First-principles data

the study of doping limits (r2SCAN, against HSE06's band edges) predicts that ilmenite NaSbO3 (R-3) has an n-type doping limit below the conduction band minimum of -0.79 eV and a p-type pinning energy relative to the VBM of 1.73 eV. the study of doping limits (r2SCAN, against HSE06's band edges) predicts that the zinc beryllium oxide ZnBeO2 (I-42d) has an n-type doping limit below the conduction band minimum of 0.04 eV and a p-type pinning energy relative to the VBM of 0.48 eV. the study of doping limits (r2SCAN, against HSE06's band edges) predicts that the lutetium scandium sulfide Lu3ScS6 (R3) has an n-type doping limit below the conduction band minimum of 0.23 eV and a p-type pinning energy relative to the VBM of 0.65 eV. the study of doping limits (r2SCAN+rVV10, against HSE06's band edges) predicts that Ba7B4S13 (C2/c) has an n-type doping limit below the conduction band minimum of 0.36 eV, a p-type pinning energy relative to the VBM of 0.10 eV and a higher of the two doping limits, each measured into the gap from its band edge of 0.36 eV. the study of doping limits (r2SCAN+rVV10, against HSE06's band edges) gives Sr3GeS4 (Pmn21) an n-type doping limit below the conduction band minimum of 1.38 eV, a p-type pinning energy relative to the VBM of 0.28 eV and a higher of the two doping limits, each measured into the gap from its band edge of 1.38 eV. the study of doping limits (r2SCAN, against HSE06's band edges) gives beta-MoSi2 an n-type doping limit below the conduction band minimum of 0.26 eV, a p-type pinning energy relative to the VBM of -1.76 eV and a lower of the n-type and p-type doping limits of -1.76 eV. the study of doping limits (r2SCAN, against HSE06's band edges) predicts that the calcium gallium oxide CaGa2O4 (Pna2_1) has an n-type doping limit below the conduction band minimum of -0.13 eV and a p-type pinning energy relative to the VBM of 1.50 eV. the study of doping limits (r2SCAN, against HSE06's band edges) predicts that the magnesium zinc sulfide MgZn3S4 (P-43m) has an n-type doping limit below the conduction band minimum of 0.09 eV, a p-type pinning energy relative to the VBM of -0.02 eV and a higher of the two doping limits, each measured into the gap from its band edge of 0.09 eV.